ScSi (scandium silicide) (Cmcm) | RPBE + defect scattering theory (remark: not checked against measurements; it's magnetic in only some functionals) | vacancy resistivity per at.% of Sc in excess of stoichiometry, dilute limit, for vacant Si sites 103 μΩ-cm